Crystal & Symmetry & experimental value & Theory & Remark & Result \\
\hline
potassium magnesium tantalum oxide (K2MgTa2O7) & R-3m & - & r2SCAN meta-GGA & or more & largest principal effective mass of holes 50 mₑ \\
alpha-stannous sulfide & - & hole mass 0.95 m_e (orthorhombic, density-of-states) & r2SCAN+rVV10 & - & largest principal effective mass of holes 3.65 mₑ; splitting between the top two valence bands at the VBM 0.21 eV; minimum energy separation to the next conduction band for states near the CBM 0.72 eV; minimum energy spacing between the highest and second-highest valence bands near the band edge 0.00 eV; lightest in-plane electron effective mass 0.18 mₑ; intralayer anisotropy factor of me* (largest/smallest) 1.3 \\
Sr2MgTeO6 & I4/m & - & r2SCAN meta-GGA & - & largest principal effective mass of holes 2.82 mₑ; splitting between the top two valence bands at the VBM 0.00 eV; minimum energy separation to the next conduction band for states near the CBM 2.62 eV; minimum energy spacing between the highest and second-highest valence bands near the band edge 0.00 eV \\
CsAu2Bi & P4/nmm & - & r2SCAN+rVV10 & - & largest principal effective mass of holes 2.38 mₑ; splitting between the top two valence bands at the VBM 0.64 eV; minimum energy separation to the next conduction band for states near the CBM 0.30 eV; minimum energy spacing between the highest and second-highest valence bands near the band edge 0.32 eV; heavier-carrier mean m* 0.56 mₑ; contrast between the preferred directions of electrons and holes 1.6 \\
AgAlS2 & R3m & - & r2SCAN+rVV10 & - & largest principal effective mass of holes 1.23 mₑ; splitting between the top two valence bands at the VBM 0.95 eV; smallest direct gap between the first and second conduction bands near the band edge 1.59 eV; minimum energy spacing between the highest and second-highest valence bands near the band edge 0.00 eV \\
orthorhombic dicalcium silicide & - & - & r2SCAN+rVV10 & - & largest principal effective mass of holes 1.82 mₑ; splitting between the top two valence bands at the VBM 0.43 eV; minimum energy separation to the next conduction band for states near the CBM 0.69 eV; minimum energy spacing between the highest and second-highest valence bands near the band edge 0.33 eV; heavier-carrier mean m* 0.54 mₑ; contrast between the preferred directions of electrons and holes 36.9 \\
sodium niobium sulfide (NaNbS2) & P63/mmc & - & r2SCAN+rVV10 & - & largest principal effective mass of holes 0.76 mₑ; splitting between the top two valence bands at the VBM 0.92 eV; minimum energy separation to the next conduction band for states near the CBM 0.58 eV; smallest direct gap between the top two valence bands near the band edge 0.62 eV \\
TlFeS2 & C2/m & - & r2SCAN meta-GGA & - & largest principal effective mass of holes 8.03 mₑ; splitting between the top two valence bands at the VBM 0.26 eV; minimum energy separation to the next conduction band for states near the CBM 0.00 eV; minimum energy spacing between the highest and second-highest valence bands near the band edge 0.06 eV \\
SbBr3 & Pnma & - & r2SCAN+D3 & - & largest principal effective mass of holes 4.267 mₑ; splitting between the top two valence bands at the VBM 0.00 eV; ratio of the larger to the smaller of the average electron and hole effective masses 1.77; heavier-carrier mean m* 1.90 mₑ \\
potassium silver selenide (KAg3Se2) & C2/m & - & r2SCAN+rVV10 & - & largest principal effective mass of holes 6.31 mₑ; splitting between the top two valence bands at the VBM 0.38 eV; minimum energy separation to the next conduction band for states near the CBM 1.24 eV; minimum energy spacing between the highest and second-highest valence bands near the band edge 0.03 eV; heavier-carrier mean m* 0.75 mₑ; contrast between the preferred directions of electrons and holes 11.5 \\
InI & Cmcm & - & r2SCAN+rVV10 & - & largest principal effective mass of holes 0.69 mₑ; splitting between the top two valence bands at the VBM 1.12 eV; minimum energy separation to the next conduction band for states near the CBM 0.87 eV; minimum energy spacing between the highest and second-highest valence bands near the band edge 0.79 eV; limited DOS effective mass of electrons 0.43 mₑ \\
ilmenite TiSnO3 & - & - & r2SCAN+rVV10 & - & largest principal effective mass of holes 0.66 mₑ; splitting between the top two valence bands at the VBM 2.55 eV; minimum energy separation to the next conduction band for states near the CBM 0.07 eV; minimum energy spacing between the highest and second-highest valence bands near the band edge 2.44 eV; mean valence-band hole mass parallel to the layers 0.39 mₑ \\
lead titanium tin oxide (Pb2TiSnO6) & I4mm & - & r2SCAN meta-GGA & - & largest principal effective mass of holes 1.54 mₑ; splitting between the top two valence bands at the VBM 0.28 eV; minimum energy separation to the next conduction band for states near the CBM 0.12 eV; minimum energy spacing between the highest and second-highest valence bands near the band edge 0.19 eV \\
barium lead sulfide (Ba3Pb5S8) & R-3m & - & r2SCAN+rVV10 & - & largest principal effective mass of holes 0.22 mₑ; splitting between the top two valence bands at the VBM 1.16 eV; minimum energy separation to the next conduction band for states near the CBM 0.02 eV; minimum energy spacing between the highest and second-highest valence bands near the band edge 0.89 eV; magnitude of the exchange splitting of the conduction band edge 0.00 eV; splitting between the spin-up and spin-down valence band maxima 0.00 eV \\
Pb2ZrTiO6 (lead zirconate titanate 50/50) & I4mm & - & r2SCAN meta-GGA & - & largest principal effective mass of holes 1.09 mₑ; splitting between the top two valence bands at the VBM 0.62 eV; minimum energy separation to the next conduction band for states near the CBM 0.17 eV; minimum energy spacing between the highest and second-highest valence bands near the band edge 0.50 eV \\
rubidium iron selenide (RbFeSe2) & Immm & - & r2SCAN+rVV10 & - & largest principal effective mass of holes 3.85 mₑ; splitting between the top two valence bands at the VBM 0.43 eV; minimum energy separation to the next conduction band for states near the CBM 0.00 eV; minimum energy spacing between the highest and second-highest valence bands near the band edge 0.30 eV \\
barium lead sulfide (BaPb2S3) & I4/mmm & - & r2SCAN+rVV10 & - & largest principal effective mass of holes 0.55 mₑ; splitting between the top two valence bands at the VBM 0.54 eV; minimum energy separation to the next conduction band for states near the CBM 0.22 eV; minimum energy spacing between the highest and second-highest valence bands near the band edge 0.24 eV; magnitude of the exchange splitting of the conduction band edge 0.00 eV; splitting between the spin-up and spin-down valence band maxima 0.00 eV \\
potassium lanthanum tin selenide (KLaSnSe3) & Pnma & - & a calculation of effective masses (r2SCAN on HSE06's structure, without spin-orbit coupling) & - & largest principal effective mass of holes 5.78 mₑ; splitting between the top two valence bands at the VBM 0.06 eV; minimum energy separation to the next conduction band for states near the CBM 0.00 eV; minimum energy spacing between the highest and second-highest valence bands near the band edge 0.00 eV; magnitude of the exchange splitting of the conduction band edge 0.00 eV; splitting between the spin-up and spin-down valence band maxima 0.00 eV \\
BiSCl (bismuth thiochloride) & Pnma & - & r2SCAN meta-GGA & - & largest principal effective mass of holes 2.78 mₑ; splitting between the top two valence bands at the VBM 0.05 eV; minimum energy separation to the next conduction band for states near the CBM 0.00 eV; minimum energy spacing between the highest and second-highest valence bands near the band edge 0.00 eV; r2SCAN limited electron DOS effective mass 1.93 mₑ \\
actinium platinum oxide (Ac2PtO2) & I4/mmm & - & a calculation of effective masses (r2SCAN on HSE06's structure, without spin-orbit coupling) & or more & largest principal effective mass of holes 50 mₑ \\
Ga3AsS3 & Pc & - & r2SCAN meta-GGA & - & largest principal effective mass of holes 14.33 mₑ; splitting between the top two valence bands at the VBM 0.21 eV; minimum energy separation to the next conduction band for states near the CBM 0.16 eV; minimum energy spacing between the highest and second-highest valence bands near the band edge 0.12 eV; heavier-carrier mean m* 1.29 mₑ \\
lithium strontium antimonide (LiSrSb) & Pnma & - & r2SCAN+rVV10 & - & largest principal effective mass of holes 0.79 mₑ; splitting between the top two valence bands at the VBM 0.14 eV; minimum energy separation to the next conduction band for states near the CBM 0.45 eV; minimum energy spacing between the highest and second-highest valence bands near the band edge 0.07 eV; heavier-carrier mean m* 0.43 mₑ \\
Na2PtH6 & Fm-3m & - & r2SCAN meta-GGA & - & largest principal effective mass of holes 1.17 mₑ; splitting between the top two valence bands at the VBM 0.58 eV; minimum energy separation to the next conduction band for states near the CBM 3.68 eV; minimum energy spacing between the highest and second-highest valence bands near the band edge 0.00 eV; hole Fermi surface complexity factor 21.5 \\
TlSbS2 (thallium antimony disulfide) & R-3m & - & r2SCAN meta-GGA & - & largest principal effective mass of holes 0.338 mₑ; splitting between the top two valence bands at the VBM 2.13 eV; highest conduction- or valence-band effective mass m* in any direction 0.34 mₑ \\